Calculated properties

compound, case, method, remark, result
"Ge–Ge bond-breaking reaction of N(CH3)4⁺/OH⁻ with GeH2(GeH3)-GeH3, a cluster model for germanium, in water", "3 further explicit waters, etchant at 1 mol/L, its parts already together, direct path with no adduct", PBE0-D3(BJ)/SMD//B3LYP-D4, this method missed its lab check, "relative Gibbs energy of the pre-reactive complex (25 °C, separated reactants as zero) 19.4 kJ mol⁻¹; Gibbs free energy of the intermediate (bond cleaved, new group on the central atom) relative to the separated reactants at 25 °C 79.5 kJ mol⁻¹; ΔG of TS2 vs. separated reactants (H transfer, 25 °C) 96.7 kJ mol⁻¹; Gibbs free energy of the product complex relative to the separated reactants at 25 °C 40.8 kJ mol⁻¹"
cleavage of the Si–N bond of the silicon nitride cluster model Si(OH)3-NHSiH3 by HCl in aqueous solution, "3 further explicit waters, etchant at 1 mol/L, its parts already together, associative path", PBE0-D3(BJ)/SMD//B3LYP-D4, this method missed its lab check, "relative Gibbs energy of the pre-reactive complex (25 °C, separated reactants as zero) -6.6 kJ mol⁻¹; Gibbs free energy of the first transition state (Si-Cl bond formation) relative to the separated reactants at 25 °C 33.9 kJ mol⁻¹; ΔG of the adduct intermediate with respect to the separate reactants at 25 °C 26.9 kJ mol⁻¹; relative free energy of TS2 at 25 °C (Si-N cleavage, separated reactants taken as zero) 49.8 kJ mol⁻¹; Gibbs free energy of the product complex relative to the separated reactants at 25 °C 6.2 kJ mol⁻¹"
aqueous Si–N bond cleavage in Si(NH2)3-NH2 (Si3N4 cluster model) by H2O with the assistance of H3PO4, "3 further explicit waters, etchant at 1 mol/L, associative path", LC-ωPBE-D3(BJ)/SMD//B3LYP-D4, this method missed its lab check, "relative Gibbs energy of the pre-reactive complex (25 °C, separated reactants as zero) -29.1 kJ mol⁻¹; Gibbs free energy of the first transition state (Si-O bond formation) relative to the separated reactants at 25 °C 7.3 kJ mol⁻¹; ΔG for forming the first intermediate, an adduct, from the separate reactants at 25 °C -34.6 kJ mol⁻¹; ΔG of TS2 vs. separated reactants (H transfer, 25 °C) -16.7 kJ mol⁻¹; free energy of intermediate 2 (an adduct) with respect to the isolated reactants at 25 °C -23.1 kJ mol⁻¹; relative Gibbs energy of intermediate 3 (adduct, 25 °C, separated reactants = 0) -78.0 kJ mol⁻¹"
Ga–O bond cleavage in the gallium silicate cluster model [Ga(OH)3–OSi(OH)3]⁻ by aqueous HF, "3 further explicit waters, etchant at 1 mol/L, a path on which the metal first binds the new group", LC-ωPBE-D3(BJ)/SMD//B3LYP-D4, "this method missed its lab check; includes the metal's uptake of water; the metal may hold too few waters; forms with a further bridge, which can be much lower, were left out", "relative Gibbs energy of the pre-reactive complex (25 °C, separated reactants as zero) -6.2 kJ mol⁻¹; Gibbs free energy of the first transition state (Ga-F bond formation) relative to the separated reactants at 25 °C 23.2 kJ mol⁻¹; relative Gibbs energy of intermediate 1 (bond intact, new group other than H2O on the metal center, 25 °C, separated reactants = 0) -21.4 kJ mol⁻¹; free energy at 25 °C of the second activated complex (2 hydrogen transfers) relative to the sum of the individual reactant free energies 35.6 kJ mol⁻¹; Gibbs free energy of the second intermediate (bond intact, new non-water ligand on the metal) relative to the separated reactants at 25 °C 9.9 kJ mol⁻¹; Gibbs free energy of the product complex relative to the separated reactants at 25 °C -6.5 kJ mol⁻¹"
aqueous cleavage of the Si-O bond of Si(OSiH3)(OH)2-OSiH3 (a cluster model of SiO2) by water (helped by NH4⁺), "3 further explicit waters, etchant at 1 mol/L, associative path", LC-ωPBE-D3(BJ)/SMD//B3LYP-D4, this method missed its lab check, "relative Gibbs energy of the pre-reactive complex (25 °C, separated reactants as zero) 19.8 kJ mol⁻¹; ΔG for forming the first intermediate, an adduct, from the separate reactants at 25 °C 66.4 kJ mol⁻¹; ΔG of TS2 vs. separated reactants (H transfer, 25 °C) 89.1 kJ mol⁻¹; free energy of intermediate 2 (an adduct) with respect to the isolated reactants at 25 °C 91.3 kJ mol⁻¹; relative Gibbs energy of intermediate 3 (adduct, 25 °C, separated reactants = 0) 78.1 kJ mol⁻¹; G_rel of the 4th TS (Si–O bond-breaking step, 25 °C, separated reactants as reference) 82.7 kJ mol⁻¹"
"SiF3-SnH3 + H2O2 reaction in water (Si–Sn bond oxidation, cluster model of SiGeSn)", "3 further explicit waters, etchant at 1 mol/L, multistep oxidation", PBE0-D3(BJ)/SMD//B3LYP-D4, this method missed its lab check, "relative Gibbs energy of the pre-reactive complex (25 °C, separated reactants as zero) 30.0 kJ mol⁻¹; Gibbs energy of activation for TS1 measured from the separated reactants (Si-O formation and H transfer, 25 °C) 33.2 kJ mol⁻¹; ΔG of the adduct intermediate with respect to the separate reactants at 25 °C 24.2 kJ mol⁻¹; Gibbs free energy change from the free reactants to the second transition state (Sn–O bond forms as the Si–Sn and O–O bonds break and hydrogen is transferred) at 25 °C 68.5 kJ mol⁻¹; Gibbs free energy of the product complex relative to the separated reactants at 25 °C -441.8 kJ mol⁻¹"
aqueous-phase Si–Cl bond cleavage by H2O in a SiH(SiH3)2–Cl cluster representing silicon after halogen etching, "3 further explicit waters, in pure water, associative path", ωB97M-V/SMD//B3LYP-D4, this method missed its lab check, "relative Gibbs energy of the pre-reactive complex (25 °C, separated reactants as zero) 20.3 kJ mol⁻¹; ΔG of the adduct intermediate with respect to the separate reactants at 25 °C 17.5 kJ mol⁻¹; ΔG(TS2, Si–Cl cleavage + H transfer) vs. separated reactants at 25 °C 22.4 kJ mol⁻¹; Gibbs free energy of the product complex relative to the separated reactants at 25 °C 10.1 kJ mol⁻¹"
the aqueous cleavage of the Si-C bond of Si(CH2SiH3)F2-CH2SiH3 (a cluster model of SiC or SiCO) by F⁻, "3 further explicit waters, etchant at 1 mol/L, associative path", r²SCAN-D4/SMD//B3LYP-D4, this method missed its lab check, "relative Gibbs energy of the pre-reactive complex (25 °C, separated reactants as zero) 31.0 kJ mol⁻¹; Gibbs free energy of the first transition state (Si-F bond formation) relative to the separated reactants at 25 °C 35.5 kJ mol⁻¹; ΔG of the adduct intermediate with respect to the separate reactants at 25 °C 18.4 kJ mol⁻¹; Gibbs energy of the second transition state relative to the separated reactants (Si-O forms, Si-C breaks and H transfer, 25 °C) 146.2 kJ/mol; Gibbs free energy of the product complex relative to the separated reactants at 25 °C -77.2 kJ mol⁻¹"
hydrolysis of the Si-H bond of Si(GeH3)F2-H (SiGe cluster model) in water, "3 further explicit waters, in pure water, associative path", r²SCAN-D4/SMD//B3LYP-D4, this method missed its lab check, "relative Gibbs energy of the pre-reactive complex (25 °C, separated reactants as zero) 18.8 kJ mol⁻¹; Gibbs activation energy ΔG‡ of TS1 measured from the separate reactants (2 H transfers with formation of the Si-O bond, 25 °C) 35.7 kJ mol⁻¹; ΔG of the adduct intermediate with respect to the separate reactants at 25 °C 20.0 kJ mol⁻¹; Gibbs free energy of TS2 (Si–H bond cleavage with H transfer) relative to the separated reactants at 25 °C 41.2 kJ mol⁻¹; Gibbs free energy of the product complex relative to the separated reactants at 25 °C -91.0 kJ mol⁻¹"
reaction of the F⁻ anion with the silicon nitride model compound Si(NH2)2F-NH2 to break the Si–N bond under aqueous conditions, "3 further explicit waters, etchant at 1 mol/L, associative path", PBE0-D3(BJ)/SMD//B3LYP-D4, this method missed its lab check, "relative Gibbs energy of the pre-reactive complex (25 °C, separated reactants as zero) 30.8 kJ mol⁻¹; Gibbs free energy of the first transition state (Si-O bond formation) relative to the separated reactants at 25 °C 66.4 kJ mol⁻¹; ΔG for forming the first intermediate, an adduct, from the separate reactants at 25 °C 51.9 kJ mol⁻¹; free energy at 25 °C of the second activated complex (2 hydrogen transfers) relative to the sum of the individual reactant free energies 64.1 kJ mol⁻¹; free energy of intermediate 2 (an adduct) with respect to the isolated reactants at 25 °C -8.0 kJ mol⁻¹; relative Gibbs energy of intermediate 3 (adduct, 25 °C, separated reactants = 0) -3.3 kJ mol⁻¹"
"aqueous MoO2(OH)-OMoO2OH + HF2⁻ reaction (Mo–O cleavage, MoO3 cluster model)", "3 further explicit waters, etchant at 1 mol/L, a path on which the metal first binds the new group", ωB97M-V/C-PCM//B3LYP-D4, "this method missed its lab check; includes the metal's uptake of water; the metal may hold too few waters; forms with a further bridge, which can be much lower, were left out", "relative Gibbs energy of the pre-reactive complex (25 °C, separated reactants as zero) -26.2 kJ mol⁻¹; Gibbs energy of activation for TS1 measured from the separated reactants (Mo-F formation and H transfer, 25 °C) 2.9 kJ mol⁻¹; relative Gibbs energy of intermediate 1 (bond intact, new group other than H2O on the metal center, 25 °C, separated reactants = 0) -43.5 kJ mol⁻¹; relative Gibbs energy of TS2 (Mo-F formation and H transfer, 25 °C, separated reactants = 0) -38.0 kJ mol⁻¹; Gibbs free energy of the second intermediate (bond intact, new non-water ligand on the metal) relative to the separated reactants at 25 °C -67.0 kJ mol⁻¹; Gibbs free energy of the product complex relative to the separated reactants at 25 °C -9.7 kJ mol⁻¹"
HBr-mediated Zr–O bond scission in the ZrO2 model cluster Zr(OH)3-OZr(OH)3 in water, "3 further explicit waters, etchant at 1 mol/L, its parts already together, a path on which the metal first binds the new group", ωB97M-V/SMD//B3LYP-D4, "this method missed its lab check; includes the metal's uptake of water; the metal may hold too few waters; forms with a further bridge, which can be much lower, were left out", "relative Gibbs energy of the pre-reactive complex (25 °C, separated reactants as zero) -101.5 kJ mol⁻¹; Gibbs free energy of the first transition state (Zr-Br bond formation) relative to the separated reactants at 25 °C -76.7 kJ mol⁻¹; Gibbs free energy of the intermediate (bond intact, new non-water ligand on the metal) relative to the separated reactants at 25 °C -118.9 kJ mol⁻¹; relative free energy of TS2 at 25 °C (Zr-O cleavage, separated reactants taken as zero) -65.0 kJ mol⁻¹; Gibbs free energy of the product complex relative to the separated reactants at 25 °C -76.1 kJ mol⁻¹"
reaction of Si(OH)3-NH2 (SiN cluster model) with liquid water to break the Si-N bond, "1 further explicit water, in pure water, associative path", LC-ωPBE-D3(BJ)/SMD//B3LYP-D4, this method missed its lab check, "relative Gibbs energy of the pre-reactive complex (25 °C, separated reactants as zero) 14.5 kJ mol⁻¹; Gibbs activation energy ΔG‡ of TS1 measured from the separate reactants (2 H transfers with formation of the Si-O bond, 25 °C) 64.4 kJ mol⁻¹; ΔG of the adduct intermediate with respect to the separate reactants at 25 °C -6.8 kJ mol⁻¹; relative free energy of TS2 at 25 °C (Si-N cleavage, separated reactants taken as zero) 6.0 kJ mol⁻¹; Gibbs free energy of the product complex relative to the separated reactants at 25 °C -32.7 kJ mol⁻¹"
aqueous cleavage of the Si-O bond of Si(C3H7)(OH)2-OSiH3 (a cluster model of a low-k film or a silane's monolayer) by water, "3 further explicit waters, in pure water, associative path", LC-ωPBE-D3(BJ)/SMD//B3LYP-D4, this method missed its lab check, "relative Gibbs energy of the pre-reactive complex (25 °C, separated reactants as zero) 13.1 kJ mol⁻¹; ΔG of the adduct intermediate with respect to the separate reactants at 25 °C 110.1 kJ mol⁻¹; ΔG‡ of TS2 (Si–O scission with 2 H transfers, 25 °C) measured from the separated reactants 112.4 kJ mol⁻¹; Gibbs free energy of the product complex relative to the separated reactants at 25 °C 26.2 kJ mol⁻¹"
acetic acid attack in water that cleaves the Ga–O bond of a Ga(OH)2(H2O)-OGa(OH)2(H2O) cluster used to model Ga2O3, "3 further explicit waters, etchant at 1 mol/L, a path on which the metal first binds the new group", PBE0-D3(BJ)/SMD//B3LYP-D4, "this method missed its lab check; includes the metal's uptake of water; the metal may hold too few waters; forms with a further bridge, which can be much lower, were left out", "relative Gibbs energy of the pre-reactive complex (25 °C, separated reactants as zero) -2.8 kJ mol⁻¹; Gibbs energy of activation for TS1 measured from the separated reactants (Ga-O formation and H transfer, 25 °C) 1.6 kJ mol⁻¹; Gibbs free energy of the intermediate (bond intact, new non-water ligand on the metal) relative to the separated reactants at 25 °C -24.0 kJ mol⁻¹; relative free energy of TS2 at 25 °C (Ga-O cleavage, separated reactants taken as zero) 15.7 kJ mol⁻¹; Gibbs free energy of the product complex relative to the separated reactants at 25 °C -5.1 kJ mol⁻¹"
cleavage of the Si–N bond of the silicon nitride cluster model Si(NH2)2(OH)-NH2 by HF in aqueous solution, "3 further explicit waters, etchant at 1 mol/L, associative path", ωB97M-V/SMD//B3LYP-D4, this method missed its lab check, "relative Gibbs energy of the pre-reactive complex (25 °C, separated reactants as zero) -9.8 kJ mol⁻¹; Gibbs free energy of the first transition state (Si-F bond formation) relative to the separated reactants at 25 °C 10.1 kJ mol⁻¹; ΔG for forming the first intermediate, an adduct, from the separate reactants at 25 °C -50.4 kJ mol⁻¹; free energy of intermediate 2 (an adduct) with respect to the isolated reactants at 25 °C -47.5 kJ mol⁻¹; relative free energy of TS2 at 25 °C (Si-N cleavage, separated reactants taken as zero) -33.9 kJ mol⁻¹; Gibbs free energy of the product complex relative to the separated reactants at 25 °C -93.1 kJ mol⁻¹"
HF2⁻-induced splitting of the Si–N bond of the water-solvated silicon nitride cluster Si(OH)3-NHSi(OH)3, "3 further explicit waters, etchant at 1 mol/L, associative path", PBE0-D3(BJ)/SMD//B3LYP-D4, this method missed its lab check, "relative Gibbs energy of the pre-reactive complex (25 °C, separated reactants as zero) -2.8 kJ mol⁻¹; Gibbs free energy of the first transition state (Si-F bond formation) relative to the separated reactants at 25 °C 45.2 kJ mol⁻¹; ΔG of the adduct intermediate with respect to the separate reactants at 25 °C -12.0 kJ mol⁻¹; relative free energy of TS2 at 25 °C (Si-N cleavage, separated reactants taken as zero) -0.3 kJ mol⁻¹; Gibbs free energy of the product complex relative to the separated reactants at 25 °C -43.2 kJ mol⁻¹"
aqueous oxidation of the Si-Si bond of SiF-Si under the dimer of a nine-atom cage cut from Si(100) and capped with H (a cluster model of silicon) by HO2⁻, "3 further explicit waters, etchant at 1 mol/L, multistep oxidation", r²SCAN-D4/SMD//B3LYP-D4, this method missed its lab check, "relative Gibbs energy of the pre-reactive complex (25 °C, separated reactants as zero) 20.9 kJ mol⁻¹; Gibbs free energy of the first transition state (Si-O bond formation) relative to the separated reactants at 25 °C 23.9 kJ mol⁻¹; ΔG of the adduct intermediate with respect to the separate reactants at 25 °C -29.5 kJ mol⁻¹; Gibbs energy at 25 °C of the 2nd TS (forming bond Si–O, breaking bonds Si–Si and O–O) minus that of the separated reactants -38.6 kJ mol⁻¹; Gibbs free energy of the product complex relative to the separated reactants at 25 °C -524.0 kJ mol⁻¹"
the aqueous cleavage of the Si-N bond of Si(NH2)2F-NHSiH3 (a cluster model of silicon nitride) by HF, "6 further explicit waters, etchant at 1 mol/L, associative path", ωB97M-V/C-PCM//B3LYP-D4, this method missed its lab check, "relative Gibbs energy of the pre-reactive complex (25 °C, separated reactants as zero) 21.7 kJ mol⁻¹; Gibbs free energy of the first transition state (Si-F bond formation) relative to the separated reactants at 25 °C 39.8 kJ mol⁻¹; ΔG for forming the first intermediate, an adduct, from the separate reactants at 25 °C -25.7 kJ mol⁻¹; ΔG_TS2 relative to the free reactants (Si-O bond forming, T = 25 °C) 12.6 kJ mol⁻¹; free energy of intermediate 2 (an adduct) with respect to the isolated reactants at 25 °C 0.7 kJ mol⁻¹; relative Gibbs energy of intermediate 3 (adduct, 25 °C, separated reactants = 0) -10.3 kJ mol⁻¹"
Si-N bond breaking by F⁻(aq) in SiCN modeled as a Si(NH2)3-NHCH3 cluster, "3 further explicit waters, etchant at 1 mol/L, associative path", DLPNO-CCSD(T)/CBS//B3LYP-D4 plus ωB97M-V/SMD solvation, this method missed its lab check, "relative Gibbs energy of the pre-reactive complex (25 °C, separated reactants as zero) 29.4 kJ mol⁻¹; Gibbs free energy of the first transition state (Si-F bond formation) relative to the separated reactants at 25 °C 80.0 kJ mol⁻¹; ΔG for forming the first intermediate, an adduct, from the separate reactants at 25 °C 56.0 kJ mol⁻¹; free energy of intermediate 2 (an adduct) with respect to the isolated reactants at 25 °C 34.7 kJ mol⁻¹; Gibbs free energy of TS3 (Si-N bond cleavage) relative to the separated reactants at 25 °C 59.7 kJ mol⁻¹; Gibbs free energy of the product complex relative to the separated reactants at 25 °C 4.2 kJ mol⁻¹"
"aqueous Ge(GeH3)2(OH)-SiH3 + HF2⁻ reaction (Ge–Si cleavage, SiGe cluster model)", "3 further explicit waters, etchant at 1 mol/L, direct path with no adduct", PBE0-D3(BJ)/SMD//B3LYP-D4, this method missed its lab check, "relative Gibbs energy of the pre-reactive complex (25 °C, separated reactants as zero) 19.9 kJ mol⁻¹; free energy ΔG at 25 °C of the first activated complex, in which Ge-F forms as Ge-Si breaks, taking the separated reactants as zero 145.0 kJ mol⁻¹; Gibbs free energy of the intermediate (bond cleaved, new group on the central atom) relative to the separated reactants at 25 °C 139.3 kJ mol⁻¹; ΔG of TS2 vs. separated reactants (H transfer, 25 °C) 141.2 kJ mol⁻¹; Gibbs free energy of the product complex relative to the separated reactants at 25 °C 20.5 kJ mol⁻¹"
aqueous etch step in which HF plus H3O⁺ breaks the Ge-O bond of Ge(OH)3-OH, "3 further explicit waters, etchant at 1 mol/L, its parts already together, associative path", PBE0-D3(BJ)/SMD//B3LYP-D4, this method missed its lab check, "relative Gibbs energy of the pre-reactive complex (25 °C, separated reactants as zero) 18.4 kJ mol⁻¹; Gibbs energy of activation for TS1 measured from the separated reactants (Ge-F formation and H transfer, 25 °C) 38.1 kJ mol⁻¹; ΔG for forming the first intermediate, an adduct, from the separate reactants at 25 °C 30.0 kJ mol⁻¹; free energy of intermediate 2 (an adduct) with respect to the isolated reactants at 25 °C 12.0 kJ mol⁻¹; relative Gibbs energy of intermediate 3 (adduct, 25 °C, separated reactants = 0) 5.0 kJ mol⁻¹; Gibbs free energy of TS3 (Ge-O bond cleavage) relative to the separated reactants at 25 °C 19.4 kJ mol⁻¹"
aqueous cleavage of the Si-H bond of SiH(SiH3)2-H (a cluster model of silicon) by acid hydrolysis with H3O⁺, "3 further explicit waters, etchant at 1 mol/L, direct path with no adduct", ωB97M-V/C-PCM//B3LYP-D4, "this method missed its lab check; probably too high, as the hydronium must stay beside the bond", "relative Gibbs energy of the pre-reactive complex (25 °C, separated reactants as zero) 40.4 kJ mol⁻¹; transition-state Gibbs energy with respect to the separated reactants at 25 °C (Si-O bond forming, Si-H bond breaking, 2 hydrogen transfers) 138.7 kJ mol⁻¹; Gibbs free energy of the product complex relative to the separated reactants at 25 °C 1.5 kJ mol⁻¹"
P–O hydrolysis of PO(OH)2-OPO(OH)2 (PSG cluster model) in pure water, "3 further explicit waters, in pure water, direct path with no adduct", r²SCAN-D4/SMD//B3LYP-D4, this method missed its lab check, "relative Gibbs energy of the pre-reactive complex (25 °C, separated reactants as zero) -52.9 kJ mol⁻¹; Gibbs energy at 25 °C of the activated complex (forming P···O, breaking P···O, transfer of 3 H) minus that of the isolated reactants 49.8 kJ mol⁻¹; Gibbs free energy of the product complex relative to the separated reactants at 25 °C -78.8 kJ mol⁻¹"